First-principles data

At the r2SCAN level, YHfZr2N4 in R3m shows a calculated band gap of 0.0 eV.
According to PBE, CaF2 in Pnma has a calculated band gap of 7.5 eV. When CaF2 (fluorite, Fm-3m) is measured, the band gap is 12.2 eV (low temperature).
According to vdW-DF3-opt2, Na3Cd2Cl7 in R-3m has a calculated band gap of 2.0 eV.
At the HSE06 level, CsAgHgTe2 in Cmme shows a calculated band gap of 1.7 eV.
At the r2SCAN level, RbSrBi in Pnma shows a calculated band gap of 1.2 eV.
At the PBEsol level, TlBiO2 in I-4 shows a calculated band gap of 2.1 eV.
At the HSE06 level, PbPt2I6 in P-1 shows a calculated band gap of 1.5 eV.
According to PBE, sodium tetraiodoindate (NaInI4) in I-4 has a calculated band gap of 2.7 eV.
At the r2SCAN+D4 level, HP2O2F3 in P1 shows a calculated band gap of 3.9 eV.
According to HSE06, Rb2AuRhCl6 in Fm-3m has a calculated band gap of 1.0 eV.
According to HSE06, Cs2Zn3SnAs4 in Ibam has a calculated band gap of 0.5 eV.
According to HSE06, Cs2BiPaO6 in Fm-3m has a calculated band gap of 2.2 eV.
According to r2SCAN+rVV10, CsAg5Te3 in P42/mnm has a calculated band gap of 0.2 eV.
At the HSE06 level, Cs2InPb4 in I422 shows a calculated band gap of 1.0 eV.
At the r2SCAN+rVV10 level, Ba2CoTaSe6 in C2/m shows a calculated band gap of 0.3 eV.
According to r2SCAN+rVV10, Tl4SnS4 in P-421c has a calculated band gap of 1.3 eV. In the lab, Tl4SnS4 (P21/c) shows a band gap of 2.0 eV.